ordered Ta0.5Nb0.5Te4 [#89]
functional: PET-OMAD-S (machine-learned potential)
remark: doubtful: the cell and its end members may not have kept one structure
excess enthalpy over a mechanical mixture of P4/mcc TaTe4 and P4/mcc NbTe4: -1.269 meV/atom